low quartz (silica), lithium at an interstitial site (Li_i)
functional: HSE06
remark: a lower state may be missing; this method missed its lab check on levels
emission bandwidth at room temperature for hole capture by a center of charge 0: 1.19 eV

glassy InGaZnO4, O atom (bonded to 1 Ga and 2 Zn; 3.43 Å from the defect) at an O vacancy (charge 0; the missing O was bonded to 1 Ga and 2 Zn; nearest metals Zn at 1.8 Å, Zn at 2.4 Å, Ga at 3.5 Å, Zn at 3.6 Å and Zn at 3.6 Å)
functional: r2SCAN
remark: such values missed their lab check; a learned potential made the glass; it may ionize in a larger cell; includes a lasting rearrangement of the glass
¹⁷O QCC (C_Q): 4.37 MHz
η (EFG): 0.40

surface reaction POF3_ads → PF2O_ads + F_ads on single-crystal Mo(110)
functional: harmonic transition-state theory on optB88-vdW//rev-vdW-DF2
remark: the same calculation in rev-vdW-DF2 missed its lab check on barriers
log₁₀ of the forward rate constant k_f (s⁻¹) at 200 °C: 12.8
log₁₀ of the forward rate constant k_f (s⁻¹) at 300 °C: 12.8
log₁₀ of the forward rate constant k_f (s⁻¹) at 400 °C: 12.8
log₁₀(k_−1/s⁻¹), reverse step, per site with θ = 1 for each reacting adsorbate, T = 300 °C: -0.5
log10 of the reactive sticking coefficient at 300 °C: 0.0

substrate-free HfO2 film 5 cation layers thick, cut parallel to the (-111) plane of the monoclinic P21/c crystal, with 1 H2O taken up on each face per 44 Å² cell
functional: LDA on r2SCAN+rVV10 geometries
remark: not checked against measurements; sensitive to the arrangement of H
magnitude of the vacuum-level step across the film: 0.00 eV

(0001) face of ruthenium with 25% of its hcp hollows filled by oxygen in a 2×2 superstructure, W atom (in C5O5W; bonded to 5 C, and to 3 Ru of the surface) of reacted W(CO)6 (split into C5O5W (on Ru) and CO (on Ru)), coverage 0.99 per nm²
functional: r2SCAN on r2SCAN+rVV10 geometries
remark: other products may be lower
ground-state Bader charge of W: 1.49 e
q_Bader(W) with the core hole (hole charge included): 1.12 e
adsorbate's uptake of Bader electrons in response to core ionisation (overstates the charge transfer): 1.03